DFT results

With r2SCAN+rVV10, we obtain for a substrate-free HfO$_{2}$ film with a thickness of 8 cation layers, cut parallel to the (011) plane of the polar Pca21 crystal (polar c axis, coverage of 3 HCl per 37 Å² on each face) (remark: not checked against measurements; includes the effect of the field from its faces' net charge; it may have no barrier to the lower form; only metastable) a surface excess stress per side of the slab, parallel to the 5.22 Å cell axis (negative if compressive) of -2.05 N/m, a half the slab's total excess 2D stress perpendicular to the 5.22 Å lattice vector (tensile positive) of -2.86 N/m and a per-face excess shear stress magnitude along the 5.22 Å cell vector of 0.36 N/m.